- a-InGaZnO4 (cooling rate 3 K/ps), O atom (bonded to 3 In and 1 Ga; 3.10 Å from the defect) at an O vacancy holding two H (charge 0; as two H on metals; the missing O was bonded to 2 In and 1 Zn; nearest metals In at 2.0 Å, In at 2.1 Å, Zn at 2.2 Å, Ga at 2.9 Å and Zn at 3.3 Å): r2SCAN (remark: such values missed their lab check; a learned potential made the glass) NQCC C_Q for ¹⁷O 1.90 MHz, asymmetry parameter of the nuclear quadrupole interaction 0.89
- the gas-phase dissociative electron attachment e⁻ + Bi(SH)2 → Bi(SH) + SH⁻: B2GP-PLYP-D3(BJ)//ωB97X-D3(BJ) (remark: not checked against measurements) thermodynamic threshold energy at 0 K -0.20 eV
- Si3N4/Al0.25Ga0.75N structure with polar interfaces, N atom (bonded to 2 Si at 1.73 Å and 1 Ga at 1.91 Å; 3.7 Å from the defect's centre; 1.2 Å into the amorphous Si3N4 from the interface at the metal face (0001) of Al0.25Ga0.75N) at interstitial H (charge -1; 0.9 Å into the amorphous Si3N4 from the interface at the metal face (0001) of Al0.25Ga0.75N) in a stack: r²SCAN ΔSCF on HSE06 geometries (remark: atoms' shifts narrowly missed their lab check; one small model of the interface; a bond of the stack has broken) N 1s core-level shift relative to the same atom in the defect-free structure -0.18 eV
- the aqueous cleavage of the Hf-N bond of Hf(NH2)3-NHHf(NH2)3 (a cluster model of a nitrogen-rich nitride of Hf) by water, 3 further explicit waters, in pure water, hydrolysis: ωB97M-V/SMD//B3LYP-D4 (remark: this method missed its lab check; includes the metal's uptake of water; the metal may hold too few waters; forms with a further bridge, which can be much lower, were left out) ΔG(separated reactants → reactant complex) at 25 °C -399.7 kJ mol⁻¹, ΔG_TS relative to the free reactants for Hf–N bond scission at 25 °C -344.8 kJ mol⁻¹, Gibbs free energy of the product complex relative to the separated reactants at 25 °C -353.2 kJ mol⁻¹
- initially bare wurtzite ZnO(10-10), after adsorbing 3.0 HF per nm², 1.34 nm² cell: r²SCAN+rVV10 avg. Bader partial charge, added H on 1 O 0.66 e, d(H-O), mean for added H bonded to 1 O 1.005 angstrom
- amorphous In-Ga-Zn oxide (In:Ga:Zn = 2:1:2), O atom (bonded to 1 In, 1 Ga and 2 Zn; 3.66 Å from the defect) at interstitial H (charge -1; as H on metal; nearest metals Ga at 1.6 Å, Ga at 2.1 Å, Zn at 2.9 Å, Ga at 3.2 Å and Ga at 3.2 Å): r2SCAN (remark: not checked against measurements; a learned potential made the glass; usually not the lowest form at this charge; without the cell's charged background, about 0.2 eV higher per unit of positive charge; with the core hole its sign may differ) initial-state O 1s binding energy relative to the average for oxygen in the defect-free film 0.11 eV, change in the atom's initial-state O 1s binding energy on introducing the defect -0.01 eV
- wurtzite ZnO alloyed with Li and B at 16.7% and 16.7% of the cation sites, respectively, cell and ions relaxed to zero stress, single Zn32Li8B8O48 SQS cell: r²SCAN+rVV10 mean q_B(Zn) 1.30 e, mean q_B(Li) 0.89 e, mean q_B(B) 2.42 e, mean q_B(O) -1.42 e
- adsorbate-free Si(001)-(2×1), reaction GeH4(g) → GeH3* + H* (dissociative adsorption) at the two atoms of one dimer (bare Si and bare Si), in-plane supercell area 2.36 nm²: transition-state theory on HSE06-D3(BJ)//r²SCAN+rVV10 (remark: r2SCAN+rVV10 missed its lab check on barriers) log10 of the rate in s⁻¹ per unoccupied site for gas-phase reactant at 1 Torr crossing the barrier at 400 °C 3.9, log10 of the rate in s⁻¹ per unoccupied site for gas-phase reactant at 1 Torr crossing the barrier at 600 °C 3.7, log10 of the rate in s⁻¹ per unoccupied site for gas-phase reactant at 1 Torr crossing the barrier at 800 °C 3.7, log10 of the rate in s⁻¹ per unoccupied site for gas-phase reactant at 1 Torr crossing the barrier at 1000 °C 3.6, log10 of the rate coefficient in s⁻¹ for crossing the barrier out of the adsorbed state at 400 °C 9.8, log10 of the rate coefficient in s⁻¹ for crossing the barrier out of the adsorbed state at 600 °C 10.3
- clean α-Al2O3(0001), F atom (in F5Mo; bonded to Mo, and to Al of the surface; one of 3 alike) of the adsorbed product of the step MoF6 → MoF5* + F*, adsorption density 0.73 nm⁻²: HSE06 ΔSCF on r²SCAN+rVV10 geometries (remark: its lab check passed, but had no case like this; the product may have lower forms; less sure, as electrons probably drifted into a level that the hole pulls down) binding energy E_b of the fluorine 1s level with respect to the vacuum level of the surface without adsorbates (calibrated to one measured line) 690.94 eV
- the gas-phase dissociative ionization e⁻ + PdCl2 → PdCl + Cl⁺ + 2 e⁻: r²SCAN-D4//ωB97X-D3(BJ) (remark: not checked against measurements) thermodynamic threshold energy at 0 K 15.76 eV
- gas-phase dissociative ionization e⁻ + InMe2(Me-amd) → InMe2⁺ + Me-amd + 2 e⁻, Me-amd: N,N'-dimethylacetamidinato: PBE0-D3(BJ)//ωB97X-D3(BJ) (remark: not checked against measurements) thermodynamic threshold energy at 0 K 9.29 eV
- OsSi (osmium monosilicide) (space group Pm-3m), jump of one host Os atom into a neighboring Os vacancy, migration path of 2.94 Å, initial-to-final site vector (1, 0, 0) in crystal coordinates: RPBE (remark: not checked against measurements) migration barrier 4.14 eV